Simulation summary

Y,F-codoped polar orthorhombic ZrO₂ (Pca2₁) with Y on 12.5% of cation sites and F on 6.25% of anion sites, zero external stress, one Zr₂₈Y₄O₆₀F₄ SQS supercell, one domain, index 1 for the long axis and 3 for the polar axis, pointing along P relative to fluorite
functional: r²SCAN+rVV10
remark: not checked against measurements
second-order elastic constant C11: 359 GPa
second-order elastic constant C22: 366 GPa
second-order elastic constant C33: 359 GPa
second-order elastic constant C23: 126 GPa
second-order elastic constant C13: 112 GPa
second-order elastic constant C12: 142 GPa

TiO₂ (anatase, (101) surface, no adsorbates), ordered monolayer of the thiol C2H6S (R-SH → RS* + H*, R = ethyl, H* on a surface anion), coverage 5.17 molecules nm⁻², 2 per surface cell
functional: r²SCAN+rVV10 on rev-vdW-DF2 geometries
remark: not checked against measurements; protons moved, so the layer isn't quite the equation's product
energy of reaction per attached molecule starting from the unfunctionalised substrate and the gas (negative if downhill): -0.97 eV

bare monoclinic ZrO2(-111), ligand transfer O* + SOCl2 → O-SOCl* + Cl*, which hands Cl to a top Zr atom (originally bonded to 6 O), 1.33 nm² cell
functional: r²SCAN+rVV10
r(Cl-Zr) at the TS, bond formed: 2.57 Å
r(S-O) at the TS, bond formed: 1.64 Å
S-Cl separation at the saddle point (bond broken in the reaction): 2.56 Å
ν_imag of the transition state (lower bound): 122 cm^-1

CH₂CH(ads) → CH₂(ads) + CH(ads) on Mo(321)
functional: rev-vdW-DF2
remark: this method missed its lab check; the barrier may be too low, as DFT didn't follow the whole path
transition-state energy relative to the adsorbed reactant: 0.80 eV

gas-phase abstraction Ir(MeCp)(chd) + NH2 → Ir(cyclo[CH2CHCHCHCHCH])(MeCp) + NH3, chd: 1,3-cyclohexadiene
functional: PBE0-D3(BJ)//ωB97X-D3(BJ)
remark: the same calculation in ωB97M-V missed its lab check on activation energies
activation enthalpy ΔH‡ at 298 K for the doublet pathway from isolated reactants: -1.4 kJ mol⁻¹

amorphous Al2O3 on amorphous InGaZn4O7, added N atom (bonded to 2 Al at 1.86 to 1.91 Å, 1 Ga at 1.95 Å and 1 Zn at 1.99 Å; 1.3 Å into the amorphous Al2O3 from the interface) at an O vacancy with 2 N in place of 2 O beside it (charge +2; 1.2 Å into the amorphous Al2O3 from the interface) in a stack
functional: HSE06 ΔSCF
remark: atoms' shifts narrowly missed their lab check; one small model of the interface; includes a wider rearrangement of the stack
N 1s binding energy relative to the valence band maximum of amorphous InGaZn₄O₇, calibrated to one measured peak: 394.83 eV

Al2Cl6 adsorbed on α-cristobalite SiO2(101) with 4.9 single silanols per nm², coverage 0.61 per nm², intact
functional: r²SCAN+rVV10
remark: this method missed its lab check; partly dissociated, with a bond stretched by over 18%; at best metastable, as a reacted form is lower in r2SCAN+rVV10
adsorption energy E_ads (negative = exothermic): -1.37 eV

β-ZrF₄ (100) surface, ligand transfer F* + SiHCl(CH3)2 → Cl* + SiHF(CH3)2, which hands Cl to a top Zr atom (originally bonded to 6 F), 1.54 nm² slab cell
functional: r²SCAN+rVV10
TS Bader partial charge on the reacting Zr atom: 2.85 e
TS Bader partial charge on the reacting F atom: -0.80 e
TS Bader partial charge on the reacting Si atom: 2.88 e
TS Bader partial charge on the reacting Cl atom: -0.63 e